First-principles data

Compound & Symmetry & System & Functional & Remark & Result \\
\hline
SrV2O4Se2 & P4mm & - & r2SCAN meta-GGA & - & magnetization M 0.00 Bohr magnetons per atom \\
YAu3O6 & P-1 & - & r2SCAN meta-GGA & the magnetic order is undecided & site magnetic moment (max.) 0.37 μ_B; μ_0M_s 0.04 T; modulus of the electron spin polarization P(EF) 53 %; energy of the lowest non-ferromagnetic order relative to the ferromagnetic state 0.0 meV per magnetic atom \\
LiCoNi4Ga2 & R-3m & (11-20) surface & DFT (PBEsol) & - & surface energy σ 1.71 J m⁻² \\
RaSnWO6 & P-1 & - & r2SCAN meta-GGA & - & ρ 7.11 g/cm³; energy relative to competing phases 68 meV atom⁻¹; atomization energy per atom 5.74 eV/atom \\
ZrRuO4 & P2_1/c & - & r2SCAN meta-GGA & - & V/N 11.1 Å^3/atom \\
Ca3Cu8O11 & P2/m & - & r²SCAN+U & - & site magnetic moment (max.) 0.63 μ_B; μ_0M_s 0.00 T \\
BaCaPb2Sn2 & R-3m & - & r2SCAN meta-GGA & - & shear modulus G 21 GPa; E 52 GPa \\
orthorhombic Gd2TiO5 & - & - & r2SCAN meta-GGA & the magnetic order is undecided & magnetization M 0.00 Bohr magnetons per atom \\
Sc2IrO6 & P-31m & - & r²SCANh & the magnetic order is undecided & site magnetic moment (max.) 1.09 μ_B; μ_0M_s 0.00 T; energy of the lowest non-ferromagnetic order relative to the ferromagnetic state -117 meV per magnetic atom \\
BaSrAuN & Cmcm & - & r²SCAN+rVV10 & - & V/N 24.9 Å^3/atom \\
CaAl2TaS6 & P-1 & - & r2SCAN meta-GGA & - & ρ 3.62 g/cm³; energy relative to competing phases 89 meV atom⁻¹; atomization energy per atom 4.91 eV/atom \\
Fe6InSn & P-6m2 & double counting: fixed, bands: pbesol, kelvin: 600 & PBEsol+DMFT at 600 K with a fixed double counting, paramagnetic & - & energy gap from paramagnetic DMFT 0.0 eV; largest long-lived local moment along one axis in paramagnetic DMFT 1.94 μ_B; maximum DMFT instantaneous local moment √⟨m_z²⟩ 2.41 μ_B \\
half-Heusler NbRuSb & F-43m & - & HSE06 hybrid DFT & - & theoretical band gap Eg 1.02 eV \\
Au7Sn2C & C2/m & - & r2SCAN meta-GGA & - & magnetization M 0.00 Bohr magnetons per atom \\
SnIr2O6 & R-3m & - & r²SCAN+rVV10 & - & ρ 9.23 g/cm³; energy relative to competing phases 296 meV atom⁻¹; atomization energy per atom 4.99 eV/atom; DOS at EF 0.41 per eV per atom \\
RuReO4 & P-421m & double counting: following, bands: r2scan, kelvin: 600 & r²SCAN+DMFT at 600 K, paramagnetic & - & energy gap from paramagnetic DMFT 0.0 eV; DFT+DMFT mass enhancement factor 1.00; largest long-lived local moment along one axis in paramagnetic DMFT 0.07 μ_B; maximum DMFT instantaneous local moment √⟨m_z²⟩ 1.30 μ_B \\